First-principles data

compound, symmetry, case, expt., theory, remark, result
AgInMg2Se4, Cm, -, -, r2SCAN+rVV10, -, electron effective mass along b 0.13 m_0; electron effective mass at 2° from the c axis 0.16 m_0; CB effective mass me* at 2° from the a* direction 0.21 m_0
Cs2F10H4Ti, P2_1/c, -, -, r2SCAN, -, energy separation between the two highest valence bands 0.00 eV
Sr2Sn3, Immm, -, -, r2SCAN, -, D(EF) with spin-orbit interaction 0.47 per eV per atom
Au3Bi2Sn2, C2/m, -, -, r2SCAN+rVV10, -, theoretical energy gap including spin-orbit interaction 0.00 eV
Ca2Pt4AuSi3, P-4m2, -, -, r2SCAN, -, average Ca Bader charge 1.46 e; average Pt Bader charge -1.36 e; average Au Bader charge -0.43 e; average Si Bader charge 0.98 e
Ir2Ni8Zn, C2/m, -, -, r2SCAN, -, net spin moment 0.57 Bohr magnetons per atom
LaP2RbS6, P2_1/c, -, -, r2SCAN+rVV10, -, average Rb Bader charge 0.84 e; average La Bader charge 1.98 e; average P Bader charge 1.39 e; average S Bader charge -0.93 e
Cl6ErInPb, P-31c, -, -, r2SCAN+rVV10, -, average Bader volume per Pb atom 24.6 Å^3; average Bader volume per Er atom 14.3 Å^3; average Bader volume per In atom 31.6 Å^3; average Bader volume per Cl atom 34.7 Å^3
ZrFe4B4, P42/nmc, -, -, r2SCAN, -, average Bader volume per Zr atom 12.0 Å^3; average Bader volume per Fe atom 9.9 Å^3; average Bader volume per B atom 8.1 Å^3
Al12Fe, Im-3, -, -, r2SCAN, -, PDOS(EF) of iron 3d orbitals per eV per atom of Fe 0.42; PDOS(EF) of aluminum 3p orbitals per eV per atom of Al 0.13
NiZr4, P-1, -, -, r2SCAN, -, stiffness coefficient c24 4.5 GPa; stiffness coefficient c25 11.0 GPa; stiffness coefficient c26 2.8 GPa; stiffness coefficient c34 -3.5 GPa; stiffness coefficient c35 0.5 GPa; stiffness coefficient c36 -6.0 GPa
Cl5KMnZn, C2/c, -, -, r2SCAN+U+rVV10 shifted to the HSE06 gap, -, refractive index n (λ → ∞) 1.72; optical permittivity ε_opt 2.96; refractive index at 589 nm 1.75; long-wavelength birefringence 0.027; refractive-index anisotropy at 589 nm 0.030; constringence 40
In2Se3, C2/m, -, In2Se3 (phase not stated): electronic permittivity = 9.53, r2SCAN+rVV10 shifted to the HSE06 gap, -, refractive index n (λ → ∞) 3.03; optical permittivity ε_opt 9.21; refractive index at 589 nm 3.39; long-wavelength birefringence 0.082; refractive-index anisotropy at 589 nm 0.232; direct absorption edge (α = 1 μm⁻¹) 1.21 eV
La6CoIn2, C2/m, -, -, r2SCAN, -, net spin moment 0.00 Bohr magnetons per atom
AgCaPd, Imma, -, -, r2SCAN, -, magnitude of the Pd quadrupole coupling constant 175 MHz; highest Pd NQR frequency 52.3 MHz; Ag-site Vzz -12.5 ×10²¹ V/m²; quadrupole asymmetry parameter for silver 0.26
Sr7Sn3N2, Cmmm, -, -, r2SCAN, -, B0 41 GPa
Cu2Rb2Se4U, C2/m, -, -, r2SCAN+rVV10, -, theoretical band gap 0.52 eV
Na3Ag3MnCl8, R-3m, -, -, r2SCAN+U, -, atomic volume 22.9 Å3/atom
CuHfRuSc, P4mm, Ru-99 Moessbauer spectrometry, -, r2SCAN, -, ruthenium isomer shift referenced to metallic ruthenium -0.01 mm/s; ruthenium nuclear quadrupole coupling e²Qq 0.31 mm/s; Ru-site Vzz 4.02 ×10²¹ V/m²; quadrupole asymmetry parameter for ruthenium 0.00
Cs2Te2, Pbam, -, -, r2SCAN+rVV10, -, smallest tellurium–tellurium separation d_min 2.80 Å; smallest cesium–cesium separation d_min 3.76 Å
Fe2Pd4Pt, Immm, -, -, r2SCAN, -, Fe-site Vzz 3.02 ×10²¹ V/m²; quadrupole asymmetry parameter for iron 0.51
Bi2NiY, P4/nmm, -, -, r2SCAN, -, absorption cross section per unit volume of a small sphere in water from 400 to 700 nm 19 μm²/μm³; absorption cross section per unit volume of a small sphere in water from 700 to 1350 nm 6.3 μm²/μm³
As4Ga5In, R3m, -, -, r2SCAN+rVV10, -, imaginary part of the interband dielectric function at 3 eV 13; imaginary part of the interband dielectric function at 5 eV 13
Ga2InTi3, P4/mmm, -, -, r2SCAN, -, PDOS(EF) of titanium 3d orbitals per eV per atom of Ti 1.01; PDOS(EF) of indium 5s orbitals per eV per atom of In 0.012; PDOS(EF) of indium 5p orbitals per eV per atom of In 0.12; PDOS(EF) of gallium 4s orbitals per eV per atom of Ga 0.006; PDOS(EF) of gallium 4p orbitals per eV per atom of Ga 0.12
Ge3InLa2Pd4, P-4m2, -, -, r2SCAN, -, PDOS(EF) of lanthanum 5d orbitals per eV per atom of La 0.78; PDOS(EF) of lanthanum 4f orbitals per eV per atom of La 0.090; PDOS(EF) of palladium 4d orbitals per eV per atom of Pd 0.30; PDOS(EF) of indium 5s orbitals per eV per atom of In 0.061; PDOS(EF) of indium 5p orbitals per eV per atom of In 0.46; PDOS(EF) of germanium 4s orbitals per eV per atom of Ge 0.038
Ba7Cu3H17, P31c, -, -, r2SCAN, -, me* 1.40 m_0
GdDyS2Br2, Pmm2, -, -, HSE06, 4f levels left out, theoretical min. direct gap 3.77 eV
Al3Pd2Rh, P-3m1, -, -, r2SCAN, -, "mean ε2 over 800–2500 nm (interband only, no Drude term) 13"
La2Ir, Pnma, -, -, r2SCAN, -, PDOS(EF) of lanthanum 5d orbitals per eV per atom of La 0.74; PDOS(EF) of lanthanum 4f orbitals per eV per atom of La 0.071; PDOS(EF) of iridium 5d orbitals per eV per atom of Ir 0.11
BiLa2Pt4Sn3, P-4m2, -, -, r2SCAN, -, "energy width ΔE of the hyperbolic window 0.00 eV; mean ε2 over 800–2500 nm (interband only, no Drude term) 32"
BiLa6Sb2Se3, C2/m, -, -, r2SCAN+rVV10, -, average La Bader charge 1.56 e; average Bi Bader charge -1.58 e; average Sb Bader charge -1.69 e; average Se Bader charge -1.48 e
C12H14N2NiO8, P-1, -, -, r2SCAN+rVV10, -, per-atom electron population of the occupied C(2p) states 2.5; centre of gravity of the occupied C 2p states with respect to the top of the valence band -5.56 eV; per-atom electron population of the occupied O(2p) states 4.9; centre of gravity of the occupied O 2p states with respect to the top of the valence band -4.15 eV